1. Ti₄AuInC₂ (space group P6̄m2), (112̄0) face, 7.7-Å-thick slab: DFT-PBEsol surface energy γ 2.30 J m⁻²
2. MgCd2S3 (space group Cmc21), (010) surface, 3.5 Å film: DFT-PBEsol ionization energy 5.99 eV
3. Ag₄Cu₅ (space group P3m1): vdW-DF-cx formation energy from the elements 0.11 eV/atom
4. Ti₄CoAg (space group P4/mmm), neutral Ag vacancy (VAg), supercell of 24 atoms: PBEsol+DMFT long-time d-shell moment in the paramagnet (maximum over sites) 0.372 μB, maximum short-time (τ = 0) d-shell moment 1.694 μB
5. HfNi2Te3 (space group C2/m), (001) surface, 7.1 Å film: r²SCAN+rVV10 surface energy γ 0.58 J m⁻²
6. HfZrAsP (space group P3̄m1), (112̄0) face, 7.4-Å-thick slab: DFT-PBEsol density of electronic states g(E) within roughly 0.2 eV on either side of the Fermi level 0.593 states/eV per atom
7. Sc₆As₅Se (space group C2/m), neutral Se on the As site (SeAs) (site 3 of 3), supercell of 36 atoms: DFT (r2SCAN) density of electronic states g(E) within roughly 0.4 eV on either side of the Fermi level 0.251 states/eV per atom
8. HfPtGe (space group P6̄2m), (101̄0) face, 17.4-Å-thick slab: r²SCAN+SOC work function 3.57 eV
9. NiCuAl2 (space group Fm-3m), Zn substituting for Al, 1 in 16: WC (remark: doubtful: it includes the strain energy of another functional's geometry) substitution energy 0.25 eV
10. WPt₁₄Pd (space group P4/mmm), neutral Pt vacancy (VPt) (site 1 of 5), 32-site supercell, all Δμ = 0 relative to the elemental phases: DFT-PBEsol ΔE_f 0.99 eV
11. Ra₂GeO₄ (space group I4/mmm): r²SCAN+D3(BJ) computed lowest direct band-gap energy E_dir 3.256 eV
12. RbCrVCl₆, (112̄0)-oriented film, t ≈ 9 Å, outermost Cl atoms replaced with F: hybrid DFT (HSE06) (remark: doubtful: the cells may differ in a second way, such as a distortion that only some of them made, so their differences needn't come from the stated change) electron affinity (EA) 4.23 eV